Computed values

Within DFT-r2SCAN, CaTlO₆Br [P312, #149] is found to have a softest optical mode frequency at q = 0 (negative if unstable) of 18.45 cm^-1, a mean high-frequency relative permittivity of 4.010 and a zero-frequency electronic refractive index (directional average) of 2.002.
CsAuCl₆ [R3̄, #148] was studied in r2SCAN+D3(BJ)-ATM, where its softest optical mode frequency at q = 0 (negative if unstable) equals 48.58 cm^-1, its mean high-frequency relative permittivity equals 4.204 and its zero-frequency electronic refractive index (directional average) equals 2.050.